formula	space group	case	theory	result	observed
HfZr3O	Pm-3m	-	DFT-r2SCAN	D_calc 8.34 g/cc; energy relative to competing phases 38 meV per atom; cohesive energy 6.44 eV per atom; density of states at the Fermi energy 0.68 per eV per atom	-
hexagonal W2Cr3Ga	P63/mmc	-	revTPSS	D_calc 12.63 g/cc; density of states at the Fermi energy 0.64 per eV per atom	-
orthorhombic Cs2CuNbTe4	Fddd	-	r²SCAN+rVV10	D_calc 4.99 g/cc; cohesive energy 3.63 eV per atom	-
Pt8Ge5As3S8	P1	-	DFT-r2SCAN	D_calc 9.54 g/cc; energy relative to competing phases 39 meV per atom; cohesive energy 4.61 eV per atom; density of states at the Fermi energy 0.32 per eV per atom	-
orthorhombic NiSi	Cmcm	-	DFT-r2SCAN	D_calc 5.92 g/cc; cohesive energy 4.95 eV per atom; density of states at the Fermi energy 0.351 per eV per atom	NiSi (Pnma): density = 5.92 g/cm³
trigonal MgGaS2Cl	P321	-	r²SCAN+rVV10	D_calc 2.95 g/cc; energy relative to competing phases 18 meV per atom; cohesive energy 3.88 eV per atom	-
trigonal CsSr2GdSn12O16	P3	-	DFT-r2SCAN	D_calc 5.81 g/cc; energy relative to competing phases 98 meV per atom; cohesive energy 4.67 eV per atom	-
trigonal Co2AlSi2	P-3m1	-	DFT-r2SCAN	D_calc 5.55 g/cc; energy relative to competing phases 31 meV per atom; cohesive energy 4.93 eV per atom; density of states at the Fermi energy 0.28 per eV per atom	-
hexagonal KB2C4N2	P-6m2	-	DFT-r2SCAN	D_calc 1.48 g/cc; energy relative to competing phases 29 meV per atom; cohesive energy 6.53 eV per atom; density of states at the Fermi energy 0.16 per eV per atom	-
orthorhombic Re7MnB16	Pmma	-	DFT-r2SCAN	D_calc 11.88 g/cc; energy relative to competing phases 27 meV per atom; cohesive energy 6.81 eV per atom; density of states at the Fermi energy 0.23 per eV per atom	-
monoclinic Pb17BiTi6O36	Cm	-	r²SCAN+rVV10	D_calc 8.32 g/cc; energy relative to competing phases 120 meV per atom; cohesive energy 4.89 eV per atom	-
La2YAlBr3	P4/mmm	-	vdW-DF2	D_calc 4.37 g/cc; density of states at the Fermi energy 0.31 per eV per atom	-
tetragonal CsHf4Ta2Te2Se2	P-4m2	-	r²SCAN+rVV10	D_calc 9.07 g/cc; cohesive energy 5.83 eV per atom; density of states at the Fermi energy 0.361 per eV per atom	-
TiVB3	Cmcm	-	DFT-r2SCAN	D_calc 4.95 g/cc; cohesive energy 6.43 eV per atom; density of states at the Fermi energy 0.233 per eV per atom	-
Sc28InAs24Te8	P-3m1	no spin	r²SCAN+rVV10	D_calc 5.12 g/cc; cohesive energy 5.01 eV per atom; density of states at the Fermi energy 0.118 per eV per atom	-
rhombohedral ordered Mg0.25Cd0.75Te	R3m	-	DFT-r2SCAN	D_calc 5.19 g/cc; energy relative to competing phases 1 meV per atom; cohesive energy 2.44 eV per atom	-
rhombohedral BiAlF6	R-3	-	DFT-r2SCAN	D_calc 6.69 g/cc; energy relative to competing phases 106 meV per atom; cohesive energy 4.53 eV per atom	-
monoclinic ScSiS3	C2/m	-	DFT-r2SCAN	D_calc 2.52 g/cc; energy relative to competing phases 46 meV per atom; cohesive energy 4.91 eV per atom	-
tetragonal Sr3Ta5O15	P4/mbm	-	DFT-r2SCAN	D_calc 7.63 g/cc; energy relative to competing phases 32 meV per atom; cohesive energy 7.06 eV per atom; density of states at the Fermi energy 0.11 per eV per atom	-
tetragonal Lu6Ni3Zn2	I4/mmm	-	DFT-r2SCAN	D_calc 10.39 g/cc; energy relative to competing phases 32 meV per atom; cohesive energy 4.26 eV per atom; density of states at the Fermi energy 0.65 per eV per atom	-
HgCd35Te24Se12	P-4m2	-	r²SCAN+rVV10	D_calc 5.83 g/cc; cohesive energy 2.48 eV per atom	-
rhombohedral YInS2	R-3m	-	r²SCAN+rVV10	D_calc 4.39 g/cc; energy relative to competing phases 65 meV per atom; cohesive energy 4.91 eV per atom	-
monoclinic Li3B13N14	Pm	-	r²SCAN+rVV10	D_calc 2.27 g/cc; energy relative to competing phases 37 meV per atom; cohesive energy 6.42 eV per atom	-
2H-WTe2	P63/mmc	-	DFT-r2SCAN	D_calc 8.98 g/cc; energy relative to competing phases 35 meV per atom; cohesive energy 4.25 eV per atom	WTe2 (Pmn21): density = 9.43 g/cm³